First-principles data

compound, system, theory, remark, leaving-group distance d(P–O_lg) at the attacked P [angstrom], r(P_attacked–S_molecule) [angstrom], distance between the S of the molecule and the transferred H [angstrom], d(O_leaving–H_transferred) [angstrom]
"phosphosilicate glass (P/Si molar ratio 0.125, simulated as Si32P4O74)", "reaction P-O + H2S → P-SH + H-O of one molecule with one P-O bond, at one 1.59 Å bond picked for a low transition state and for a low product, with the attacked P bonded to 4 O, and the leaving O to 1 P and 1 Si at an angle of 136° to the bond, with the molecule beside it, before it reacts", r2SCAN+rVV10, the glass is a bond-switching model, 1.58, 3.64, 1.34, 4.34